First-principles data

Task: estimate the r2SCAN result for La2MnIrN4 in Pnma.
Answer: volume 14.4 Å³/atom

Task: estimate the r2SCAN result for TcNi2B2 in C2/m.
Answer: volume 9.2 Å³/atom

Task: estimate the r2SCAN result for Cu17Sn16 in P-6m2.
Answer: volume 18.3 Å³/atom

Q: What does r2SCAN give for Ba2CaRuSb3 in P-1?
A: The volume is 33.0 Å³/atom.

Q: What does r2SCAN give for Ca4IrAlSi2 in I4/mcm?
A: The volume is 22.3 Å³/atom.

Q: What does r2SCAN give for Fe6Pd in P4/nmm?
A: The volume is 12.3 Å³/atom.

Q: What does r2SCAN+rVV10 give for NbNi3Se5 in Pmn21?
A: The volume is 17.6 Å³/atom.

Task: estimate the HSE06 result for BaV2O2F8 in P622 (no spin).
Answer: volume 22.2 Å³/atom